DFT results

Crystal & Symmetry & System & Theory & Result \\
\hline
WCr2PtC & P4/mmm & +1% biaxial strain in the (001) plane & PBEsol+DMFT & maximum long-time d-shell magnetic moment in the paramagnetic phase 0.933 μB; maximum instantaneous local moment of a d shell 2.224 μB; quasiparticle mass enhancement 1/Z 1.795 \\
TiVCr2N4 & Pmm2 & under an applied pressure of 4.5 GPa & PBEsol+DMFT & maximum long-time d-shell magnetic moment in the paramagnetic phase 2.260 μB; maximum instantaneous local moment of a d shell 2.661 μB \\